Formula  Symmetry  Case  Theory  Remark  Defect formation energy [eV]
monoclinic Cd4S4TeZn  Cm, no. 8  neutral cadmium vacancy (site 2 of 4), 30-atom supercell, referenced to the pure elements  r2SCAN+SOC  doubtful: it includes the strain energy of another functional's geometry  1.8
orthorhombic As2CdSr2  Cmc2_1, no. 36  neutral cadmium vacancy, 30-atom supercell, referenced to the pure elements  HSE06  doubtful: it includes the strain energy of another functional's geometry  2.9
Sc3Ga  Pm-3m  neutral Ga vacancy, 32-atom cell, Sc-rich  PBEsol  -  2.5
tetragonal Ge2La2Pd5  P4/mmm, no. 123  neutral palladium vacancy (12-fold site), 36-atom supercell, referenced to the pure elements  PBEsol  -  1.1
monoclinic AuCrSe4  P2/m, no. 10  neutral gold-on-selenium antisite (next to 2 Cr and 1 Se), 24-atom supercell, referenced to the pure elements  BEEF-vdW  doubtful: it includes the strain energy of another functional's geometry  1.1
tetragonal AgAl3Y2Zn4  P-4m2, no. 115  neutral zinc vacancy (site 3 of 3), 30-atom supercell, referenced to the pure elements  LDA  doubtful: it includes the strain energy of another functional's geometry  1.3
orthorhombic Si8TaTi4V3  Pmm2, no. 25  neutral titanium vacancy (site 3 of 4), 32-atom supercell, referenced to the pure elements  PBEsol  -  2.0
Mg5Rh6Bi  C2/m  neutral Mg vacancy (site 1 of 3), 36-atom cell, from the pure elements  PBEsol  -  3.3
Rh2Pt  I4/mmm  neutral Pt-on-Rh antisite, 27-atom cell, Pt-rich  r2SCAN+SOC  -  0.0
monoclinic B2Ba2O6Sr  C2/m, no. 12  neutral barium vacancy, 33-atom supercell, referenced to the pure elements  PBEsol  -  7.9
Mg2Cd5Se2Te5  Cm  neutral Se vacancy (next to 1 Cd and 3 Mg), 42-atom cell, from the pure elements  HSE06  doubtful: it includes the strain energy of another functional's geometry  3.8
tetragonal Al6CoRu5  P4/mmm, no. 123  neutral ruthenium vacancy (site 2 of 3), 24-atom supercell, referenced to the pure elements  PET-OMat-S (machine-learned potential)  -  1.2